* Ni7W (space group P-6m2, #187), neutral W antisite on the Ni site (site 3 of 3), periodic cell with 24 atoms: r2SCAN-L (remark: doubtful: the average over energy may be far from the value at the Fermi level itself, and can even change the other way) DOS within ~0.4 eV of E_F 1.164 states/eV per atom
* Al2TaTi3N2 (space group P3m1, #156), substitutional O on the N site (next to 3 Ta and 3 Ti), substituted fraction x = 1/8: GGA-PBEsol DOS within ~0.4 eV of E_F 0.453 states/eV per atom
* AlBa2LiS4 (space group P2_1/m, #11): r²SCAN a-axis lattice constant 7.236 Å, unit-cell parameter b 6.989 Å, c 8.249 Å
* (100) MnMg4STe4 surface (space group I-4, #82), d_slab = 14.7 Å: GGA-PBEsol electron affinity χ 4.20 eV
* Sb4Te3 (space group R-3m, #166), substitutional Cr on the Sb site (3-fold site), substituted fraction x = 1/16: DFT-LDA total magnetic moment per cell 3.06 Bohr magnetons, maximum spin magnetic moment on a single atom 3.416 Bohr magnetons
* ordered InP0.5As0.5 (space group P4/mmm, #123), substitutional Se on the As site, substituted fraction x = 1/8: r2SCAN+SOC (remark: doubtful: it includes the strain energy of another functional's geometry) substitutional energy -1.22 eV
* (100) Ca2CdSbBi surface (space group Cmc2_1, #36), d_slab = 9.3 Å: PET-OMat-S (machine-learned potential) surface energy σ 0.64 J m⁻²
* InY2CaN (space group P4/mmm, #123), substitutional Hf on the Ca site, 25% Hf doping: r²SCAN DOS within ~0.4 eV of E_F 0.309 states/eV per atom
* CuPd8, slab cut parallel to the (110) plane, thickness ≈ 12 Å, indexed as {100} in the underlying cubic cell, Ni substituted for the outermost Pd: mBEEF magnetic moment per atom 0.47 Bohr magnetons per atom
* ordered CdSe0.625Te0.375 (space group Pm, #6), substitutional Cl on the Se site (site 1 of 5), substituted fraction x = 1/10: r²SCAN computed widest band gap in the vicinity of the Fermi level 0.704 eV, computed highest occupied to lowest unoccupied eigenvalue gap 0.000 eV
* TiS3 (space group P2_1/m, #11), substitutional Co on the Ti site, substituted fraction x = 1/8: HSE (remark: doubtful: a hybrid seldom loses a moment, so this one has probably kept a false state from its start) computed widest band gap in the vicinity of the Fermi level 1.113 eV, computed highest occupied to lowest unoccupied eigenvalue gap 0.000 eV, total magnetic moment per cell 0.000 Bohr magnetons, maximum spin magnetic moment on a single atom 0.020 Bohr magnetons; vs lab value: undoped TiS3 (P21/m): band gap 1.3 eV
* Ag2Ba4N (space group P2_1/m, #11): optB88-vdW (remark: doubtful: it includes the strain energy of another functional's geometry) formation energy -0.39 eV/atom
* CaRb2H4 (space group I4/mmm, #139): r²SCAN conduction-band effective mass 0.78 m₀
* (110) Al5Cu surface (space group Pmmm, #47), d_slab = 6.7 Å: GGA-PBEsol E_vac − E_F 4.08 eV
* Ir2Y7Te2 (space group Imm2, #44): MACE-MPA-0 (machine-learned potential) volume per atom 27.0 Å³ per atom
* MnRbCl2Br (space group I4/mcm, #140), neutral Cl vacancy, periodic cell with 30 atoms: SOGGA (remark: doubtful) total magnetic moment per cell 0.035 Bohr magnetons, maximum spin magnetic moment on a single atom 4.179 Bohr magnetons